HISS + transition-state theory with r2SCAN prefactors run on hydrogen interstitial (H_i) in amorphous InGaZnO4, 168-atom supercell, sample 1 (remark: a learned potential made the glass; the activation energy is too high, to judge by measurements; the highest saddle's energy is only estimated) finished: activation energy of the defect's diffusivity (charge +1, 100 to 400 °C) = 1.58 eV, log10 of the diffusivity's Arrhenius prefactor in cm²/s (charge +1, 100 to 400 °C) = 0.2